{"formula": "zincblende BP", "case": "Na at the B position", "xc": "r²SCAN", "Na local moment for q = -1 (PAW sphere) [μB]": 0.01}
{"formula": "wurtzite InN", "sg": "P63mc", "case": "Na on In's site", "xc": "r²SCAN", "remark": "the spin is unsure; this charge state isn't settled", "Na local moment for q = 0 (PAW sphere) [μB]": 0.01, "Na local moment for q = -1 (PAW sphere) [μB]": 0.00}
{"formula": "4H-CSi", "case": "Na at the Si position, 2a site, CN = 4 (C), d_avg = 1.88 Å", "xc": "r²SCAN", "remark": "the spin is unsure", "Na local moment for q = -1 (PAW sphere) [μB]": 0.03, "Na local moment for q = -2 (PAW sphere) [μB]": 0.01}
{"formula": "cubic AlP", "case": "Na at the Al position", "xc": "r²SCAN", "remark": "the spin is unsure; this charge state isn't settled", "Na local moment for q = +1 (PAW sphere) [μB]": 0.00, "Na local moment for q = 0 (PAW sphere) [μB]": 0.02}
{"formula": "zincblende BN", "case": "Na at the B position", "xc": "r²SCAN", "remark": "the spin is unsure; this charge state isn't settled", "Na local moment for q = 0 (PAW sphere) [μB]": 0.04}